Computed values

Calculations on the (010) face of MgCdZn2O4 (Cm) (6.7 Å film) with PBEsol yield an electron affinity of 4.37 eV. Calculations on LiC6 (P6/mmm) with PBEsol yield a volume of 8.4 Å³ per atom. With LDA, we obtain for an ultrathin sheet of cadmium dichloride (R-3m) (1 layer) a cleavage energy of 0.14 J/m². With PBE, we obtain for Ga7AsP3Sb3 (R3) an elastic constant C44 of 34.46 GPa, a highest zone-centre vibration of the computed cell of 335.9 cm⁻¹, an energy of mixing from Ga7As4Sb3 and Ga7P4Sb3 in the R3 structure of 1.511 meV/atom, a Poisson's ratio (Hill average) of 0.230, a Vickers hardness (empirical estimate) of 5.820 GPa and a longitudinal speed of sound in a polycrystal of 4.742 km/s. With PBEsol, we obtain for the (111) face of face-centered cubic elemental ruthenium (6.5 Å film) a density of states within about 0.2 eV of the Fermi level of 0.967 states/eV per atom. Calculations on the (100) face of alpha-rubidium tetrafluoroaluminate (P4/mbm) (10.4 Å film) with r²SCAN yield an electron affinity of 0.94 eV. Calculations on diamond cubic elemental silicon with PBE yield a shear modulus (Hill average) of 62.69 GPa, a Young's modulus (Hill average) of 152.3 GPa, an elastic constant C11 of 153.2 GPa, an elastic constant C12 of 56.86 GPa, an elastic constant C44 of 74.77 GPa and a Poisson's ratio (Hill average) of 0.215. In the lab, it shows a shear modulus of 64.5 GPa, a Young's modulus of 165 GPa (bulk), a C11 of 165.7 GPa (single crystal, 293 K, ultrasonic), a C12 of 64 GPa (single crystal, 300 K), a C44 of 79.51 GPa (single crystal, 298 K, pure, ultrasonic) and a Poisson's ratio of 0.22 (polycrystal, polysilicon). Calculations on hafnium(III) nitride (P63/mmc) with PBEsol (remark: doubtful) yield a mean Fermi velocity of 5.093 10⁵ m/s. With PBE, we obtain for the neutral phosphorus vacancy in Al3GaP4 (P-43m) (32-atom cell) a largest spin moment on one atom of 0.168 μB. With PBEsol, we obtain for AuCu3-type ScPd3 (remark: doubtful) a density of states within about 0.4 eV of the Fermi level of 0.534 states/eV per atom. With LDA, we obtain for the (001) surface of LaYO3 (C2/m) (11.4 Å film) an electron affinity of 1.78 eV. With PBE, we obtain for the neutral tin vacancy in yuanjiangite (AuSn) (32-atom cell) a density of states within about 0.4 eV of the Fermi level of 0.387 states/eV per atom. Calculations on an ultrathin sheet of WMoS4 (C2/m) (1 layer) with PBE yield an electron affinity of 3.89 eV. Calculations on TiTaRu2 (P4/mmm) with revTPSS yield a density of states within about 0.4 eV of the Fermi level of 0.990 states/eV per atom. Calculations on HfTi3Si8 (Amm2) with r²SCAN yield a lattice constant a of 7.166 Å, a lattice constant b of 3.565 Å and a lattice constant c of 13.83 Å. Calculations on SnSi3O8 (Cmmm) with PBE0@PBE yield a calculated widest gap near the Fermi level of 6.251 eV and a calculated gap between filled and empty levels of 6.251 eV.